pristine monoclinic ZrO$_{2}$($\bar{1}$11), surface Zr atom (bonded to 6 O, and to O of the adsorbate; 1.4 Å below the adsorbate-free surface's top heavy atom; one of 2 alike) beside reacted CF3COOH (split into C2F3O2 (on Zr) and H (on O)), at a coverage of 0.75/nm² by HSE06 ΔSCF on r²SCAN+rVV10 geometries (remark: its lab check passed, but had no case like this; other products may be lower; less sure for a transition metal in a compound) => Zr 3d5/2 core-level shift with respect to the substrate line 0.03 eV